Calculated properties

* CdI2-type HfS2, 2D form, 3-layer slab: PBE+D3(BJ) ionization energy 6.30 eV
* SiC in R-3m, (11-20) surface plane, t_film = 7.7 Å: r2SCAN surface energy 2.76 J/m2; vs experiment: SiC (hexagonal, P63mc): mean surface energy = 3 J/m²